FeCo2PdN (space group P4/mmm) (+3.38% shear strain between [110] and [001]) was studied in r2SCAN, where its total magnetic moment per atom equals 1.3 μ_B/atom. Sm2CuAl (space group P4/mmm, #123) was studied in PBEsol, where its total magnetic moment per atom equals 2.9 μ_B/atom.